Cu$_{2}$O (copper(I) oxide) in #227 | SevenNet-0 (machine-learned potential) | formation energy per atom -0.24 eV atom⁻¹; vs measured: Cu2O (cuprite, Pn-3m): formation enthalpy -170.7 kJ/mol (298.15 K)
Ag$_{2}$ZnSnTe$_{4}$ in #121 | PBEsol | softest optical mode frequency at q = 0 (negative if unstable) 33.63 cm⁻¹